First-principles data

Calculations on Zn4SSeTe2 [Cm] with GGA-PBEsol yield a unit-cell edge length a of 13.58 Å, a lattice parameter b of 4.096 Å, a lattice parameter c of 7.095 Å, a theoretical density of 5.365 g/cc, a mean nearest-neighbor separation of 2.429 Å and an interaxial angle β in the conventional cell of 100.1 degrees.